Calculated properties

low-density amorphous InGaZnO4 (5.53 g/cm³), In atom (bonded to 5 O at 2.05 to 2.30 Å), non-defective cell, melt-quench realization 2 / DFT (r2SCAN) (remark: such values missed their lab check, which had only other elements; a learned potential made the glass) / quadrupole coupling C_Q of ¹¹⁵In -208 MHz / field-gradient asymmetry η 0.79